crystal, symmetry, system, functional, remark, result
Ba2Pt6AlP(11-20) surface, "R-3m, no. 166", thickness t = 13.1 Å, DFT (PBEsol), -, computed band gap 0.0 eV
V3Mo2Cr4(10-10) surface, "P-3m1, no. 164", thickness t = 7.2 Å, DFT (PBEsol), -, surface energy 3.6 J/m2
trirutile Ta2VO6, -, "substitutional Co impurity at the Ta site (Co(Ta)), substituted fraction x = 1/8", hybrid DFT (HSE06), not the ground state, computed widest gap near the Fermi level 1.512 eV; computed gap between filled and empty levels 0.000 eV; net spin moment of the cell 12 μB; largest spin moment on one atom 2.692 μB
AgBO2 (silver metaborate), "C2/c, no. 15", "(001) surface, thickness t = 3.8 Å", DFT (PBEsol), -, electron affinity 3.5 eV
V6MoFe, "P4/mmm, no. 123", "neutral Mo vacancy (Vac(Mo)), vs. pure elements, 32 atoms/cell", r2SCAN-L, doubtful: it includes the strain energy of another functional's geometry, defect formation energy 3.4 eV
Ga2SiS, "I-42d, no. 122", -, vdW-DF2, -, bulk modulus 48 GPa
antifluorite magnesium germanide, -, -, DFT (r2SCAN), -, volume 22 Å³/atom
Mn4FePtNi4(110) surface, "P4/m, no. 83", thickness t = 18.8 Å, hybrid DFT (HSE06), -, computed band gap 0.0 eV
BaSiSe3(001) surface, "C2/m, no. 12", thickness t = 21.3 Å, HSEsol, -, electron affinity 2.4 eV
YAu4, "C2/m, no. 12", -, PET-OMAD-S (machine-learned potential), -, volume 18 Å³/atom
RaGa2Br6, R3, -, r2SCAN+D3(BJ), -, energy of formation -1.6 eV/atom
SrPtIn2, "P21/m, no. 11", -, DFT (LDA), -, density of states within about 0.4 eV of the Fermi level 0.422 states/eV per atom
Mn2FeTaO6, "R3, no. 146", -, SOGGA, -, computed widest gap near the Fermi level 0.318 eV; computed gap between filled and empty levels 0.318 eV
GeAs2Te4, "R-3m, no. 166", "substitutional Cl impurity at the As site (Cl(As)), substituted fraction x = 1/8", hybrid DFT (HSE06), -, computed widest gap near the Fermi level 0.241 eV; computed gap between filled and empty levels 0.000 eV
TiTaB3, "Cmcm, no. 63", "neutral B vacancy (V(B)) (site 3 of 3), 50 atoms/cell", DFT (r2SCAN), -, density of states within about 0.4 eV of the Fermi level 0.181 states/eV per atom
Zr4CuGa, P4/mcc, "(101) surface, 4.1 Å film", hybrid DFT (HSE06), -, work function 3.5 eV